Computed values

Task: estimate the r2SCAN meta-GGA result for Al$_2$Cu$_2$SO$_3$ (Pm) (remark: doubtful: the cell and its end members may not have kept one structure).
Answer: ΔE$_{mix}$ vs. R$\bar{3}$m CuAlO$_2$ and R$\bar{3}$m CuAlS$_2$ 194.3 meV per atom